CuCd (Pm-3m), +0.5% equibiaxial strain in (001) | PBEsol | calculated Eg: 0.00 eV
CuPt-ordered Ga0.5Al0.5As | PBE+D3(BJ) (remark: without LO-TO splitting) | maximum zone-center phonon frequency (no LO-TO splitting): 364 cm^-1